DFT results

crystal & space group & system & method & remark & result & experiment \\
\hline
Sc5Zr5N4 & P-3m1 & neutral N vacancy & PBEsol & - & change in total cell magnetization due to one vacancy 0.00 Bohr magnetons & - \\
Ti3Au2B4 & P-3m1 & - & r2SCAN & - & D_calc 9.30 g/cm3; energy of cohesion 5.88 eV per atom; total density of states (TDOS) at EF 0.337 per eV per atom & - \\
Th₂CAs & R3̄m & - & r2SCAN & - & net magnetic moment μ 0.00 μ_B/atom & - \\
AcNbO4 & P2/c & - & PBEsol & - & atomic volume 14.4 Å3/atom & - \\
intermetallic BaLaAg₁₀ & Pmmm & - & r2SCAN & - & D_calc 8.54 g/cm3; energy relative to competing phases 21 meV/atom; energy of cohesion 3.05 eV per atom; total density of states (TDOS) at EF 0.47 per eV per atom & - \\
intermetallic Ti₇RuRh₅Hg₂ & I4mm & - & r2SCAN & - & average surface energy of the equilibrium crystal shape 1.25 J/m2; Wulff area fraction of the main facet family 52 %; ECS flatness 2.2; elongation of the equilibrium morphology 1; Wulff crystal sphericity 0.80; E_f of a 5 nm nanoparticle -0.458 eV per atom & - \\
tungsten rhenium oxide (W₅Re₂O₂₂) & P1̄ & - & r2SCAN+U+rVV10 & - & atomic volume 13.5 Å3/atom & - \\
(101̄2)-oriented NiAs-type vanadium monotelluride surface & - & - & r2SCAN+rVV10 & - & ionisation energy 4.24 eV & - \\
zirconium(IV) nitride & R3̄m & - & r2SCAN & - & D_calc 6.34 g/cm3; energy relative to competing phases 51 meV/atom; energy of cohesion 6.92 eV per atom & Zr3N4 (phase not stated): density 5.9 g/cm³ \\
intermetallic NaBa₂La₂Zn₁₂ & I4/mmm & - & r2SCAN+rVV10 & - & K0 29 GPa & - \\
zinc indium oxide (Zn₄In₂O₇) & P6₃/mmc & - & r2SCAN & - & hydrogenic donor ionization energy ED 19.7 meV; hydrogenic donor radius 28.1 Å; static relative permittivity εr screening a point charge 13.0 & - \\
YAlO3 & Pnma & - & HSE06 & - & formation enthalpy -3.47 eV per atom & formation enthalpy -3.7589 eV/atom (perovskite, 298 K) \\
niobium pentoxide & Pmmn & - & HSE06 & - & calculated band gap 3.62 eV & Nb2O5 (phase not stated): band gap 3.4 eV (n-type) \\
nickel gallium germanide (Ni₄Ga₃Ge₄) & R3m & - & r2SCAN & - & D_calc 7.67 g/cm3; energy of cohesion 4.11 eV per atom; total density of states (TDOS) at EF 0.301 per eV per atom & - \\
Ag₁₆Al₁₅ReTe₈S₂₄ & P1 & spin-restricted & r2SCANh & - & calculated band gap 1.41 eV & - \\
Y3NiSb3 & P3m1 & - & r2SCAN & - & K0 74 GPa & - \\
(101̄0)-oriented tantalum hemicarbide surface & P6₃/mmc & - & r2SCAN & - & surface energy 2.59 J/m2 & - \\
beryllium aluminate & Fd3̄m & - & r2SCAN & - & D_calc 3.71 g/cm3; energy relative to competing phases 54 meV/atom; energy of cohesion 6.37 eV per atom & BeAl2O4 (chrysoberyl, Pnma): density 3.72 g/cm³ \\
samarium molybdenum nitride (SmMoN₃) & R3c & - & HSE06 & 4f levels left out & calculated minimum direct energy gap 2.41 eV; calculated band gap including spin-orbit coupling 2.05 eV & - \\
(1 0 1)-oriented intermetallic CaAu₈Al₄ surface & I4/mmm & - & r2SCAN & - & surface energy 0.93 J/m2 & - \\
CsRbNi18In16Sb4 & R3m & - & r2SCAN+rVV10 & - & formation enthalpy -0.23 eV per atom & - \\
magnesium beryllium telluride (MgBe₃Te₄) & Pmn2₁ & - & a search for surface states (r2SCAN+rVV10) & may differ on a face or cut of like energy & calculated total in-gap energy width of surface states 0.10 eV; calculated extent of occupied surface states into the band gap 0.00 eV; calculated in-gap extent of unoccupied surface states below the bulk CBM 0.10 eV & - \\
scandium titanium cobalt silicide (ScTiCo₂Si₂) & P2₁/m & - & r2SCAN & - & shear modulus of elasticity 91 GPa; modulus of elasticity in tension 227 GPa & - \\
potassium copper antimonide (K₃Cu₃Sb₂) & R3̄m & - & r2SCAN & - & formation enthalpy -0.30 eV per atom & - \\